Calculated properties

1. NaLiSn2S4 in Fmm2: r²SCAN ρλ product along the least favorable axis 111 ×10⁻¹⁶ Ω m²